At the RPBE level, diffusive transport of tantalum along the Ir(111)/TiN(111) coincidence interface (TiN terminated by Ti) (16:13 lattice match, 13.9° rotation, strains of 0.8% and 0.8% in TiN) (remark: the same calculation in r2SCAN missed its lab check; an idealized interface; metastable, as the host can rebuild around the defect) shows an Em of the Ta–vacancy complex on Ir sites, ∥ [-101] of 2.70 eV and an Em of the Ta–vacancy complex on Ir sites, ∥ [1-21] of 2.70 eV.